DFT results

crystal; case; theory; remark; result
the reaction Al(C2H5)I* → Al(C2H5)* + I* on Al/Cu-terminated η2-CuAl(001) (axes b < c < a); -; r2SCAN+rVV10//rev-vdW-DF2; "the same calculation in rev-vdW-DF2 missed its lab check; the saddle has no imaginary mode on a rigid slab"; activation energy (E_a) relative to the adsorbed reactant state 0.25 eV
reaction Ru(cymene)(tmm)* → Ru(CH2C(CH)CH2)(cymene)* + H* on Ru(0001) precovered with 1.9 tmm per nm²; 1.59 nm² cell, cymene: p-cymene, tmm: trimethylenemethane; optB88-vdW//rev-vdW-DF2; "the same calculation in rev-vdW-DF2 missed its lab check on clean surfaces' barriers; the barrier may be too low, as DFT didn't follow the whole path"; activation energy (E_a) relative to the adsorbed reactant state 0.67 eV
the reaction AlH(CH3)2* → AlH(CH3)* + CH3* on Al-terminated RuAl(100) precovered with 2.5 Me-amd per nm²; 1.61 nm² cell, Me-amd: N,N'-dimethylacetamidinate; optB88-vdW//rev-vdW-DF2; the same calculation in rev-vdW-DF2 missed its lab check on clean surfaces' barriers; "activation energy (E_a) relative to the adsorbed reactant state 0.94 eV; E_a,rev (from separately adsorbed products) 0.86 eV; transition-state energy referenced to the vapour-phase reactant -0.84 eV"
decomposition of surface-bound MoI4 to surface-bound MoI3 and I on Mo(110) with 10.7 coadsorbed Si atoms per nm²; surface cell area 1.12 nm²; rev-vdW-DF2; "this method missed its lab check on clean surfaces' barriers; an adsorbed state may be short-lived"; activation energy (E_a) relative to the adsorbed reactant state 0.05 eV
elementary step Rh(CH2CHCH2)(CO)2* → Rh(CH2CHCH)(CO)2* + H* on NH-covered Rh(111) with 6.0 preadsorbed NH per nm²; surface cell area 1.01 nm²; optB88-vdW//rev-vdW-DF2; "the same calculation in rev-vdW-DF2 missed its lab check on clean surfaces' barriers; the layer rearranges into a higher form than its reference, and a lower one may exist"; "activation energy (E_a) relative to the adsorbed reactant state 1.00 eV; transition-state energy referenced to the vapour-phase reactant -1.39 eV; TS energy shift, covered minus clean surface, gas-referenced 0.97 eV"
the reaction Al(acac)(CH3)2* → Al(CH3)2* + acac* on Cu(111); acac: acetylacetonate; RPBE//rev-vdW-DF2; "DFT didn't follow the whole path; the reactant is unbound in this method, so this means little"; activation energy (E_a) relative to the adsorbed reactant state 2.06 eV
H loss from cyclo[C(CH)CCCHCH(O)]* to the surface, giving cyclo[C(CH)CCCCH(O)]* + H*, on Ir(100); -; RPBE//rev-vdW-DF2; -; activation energy (E_a) relative to the adsorbed reactant state 1.04 eV
decomposition of Si2Cl6* to SiCl2SiCl3* + Cl* over Ni/Si-terminated NiSi(111) in the presence of coadsorbed CO (6.9 nm⁻²); surface cell area 1.16 nm²; optB88-vdW//rev-vdW-DF2; "the same calculation in rev-vdW-DF2 missed its lab check on clean surfaces' barriers; the surface itself rearranges; the barrier may be too low, as DFT didn't follow the whole path"; "activation energy (E_a) relative to the adsorbed reactant state 1.56 eV; transition-state energy referenced to the vapour-phase reactant 0.75 eV"
dissociation of adsorbed SiBr3Cl to adsorbed SiBr2Cl and Br on Sc/Si-terminated ScSi(010) (unit cell with c < a < b); -; r2SCAN+rVV10//rev-vdW-DF2; "the same calculation in rev-vdW-DF2 missed its lab check; it probably has a faster way to split; the saddle is mainly another motion than the bond's breaking"; "activation energy (E_a) relative to the adsorbed reactant state 0.00 eV; transition-state energy referenced to the vapour-phase reactant -3.13 eV"
reaction Ti(N(CH3)2)3Cp(NH)* → Ti(N(CH3)2)3(Cp)* + NH* on N/Ti-terminated TiN(100); -; r2SCAN+rVV10//rev-vdW-DF2; "the same calculation in rev-vdW-DF2 missed its lab check; a much lower path may exist"; activation energy (E_a) relative to the adsorbed reactant state 2.19 eV
dissociation of adsorbed CH2NH into adsorbed CH2 and NH on the Al-terminated Ni2Al3(10-11) surface; -; RPBE//rev-vdW-DF2; -; "activation energy (E_a) relative to the adsorbed reactant state 1.45 eV; transition-state energy referenced to the vapour-phase reactant -0.58 eV"
elementary step SiHCl3* → SiHCl2* + Cl* on C54-phase TiSi2(111) (Si termination) with Cl pre-adsorbed at 10.3 per nm²; surface cell area 1.36 nm²; rev-vdW-DF2; "this method missed its lab check on clean surfaces' barriers; the surface itself rearranges; the layer rearranges into a lower form than its reference; the layer has a lower arrangement that the search missed; counts from the reactant's rearranged layer; the top may be too high, as its layer is in a higher form than the reactant's; may include a further rebuilding of the surface"; activation energy (E_a) relative to the adsorbed reactant state 2.27 eV